PW91 gives MgPbBi₂ (P4/mmm, tetragonal) (+2.4% biaxial strain in the (001) plane) (remark: doubtful) a mean carrier speed at the Fermi energy of 8.655 10⁵ m/s.